First-principles data

| Compound | Symmetry | System | Method | E_vac − E_CBM [eV] |
|---|---|---|---|---|
| Ag2SiSe3 | #14 | (010) surface, 10.3 Å film | r²SCAN+rVV10 | 3.77 |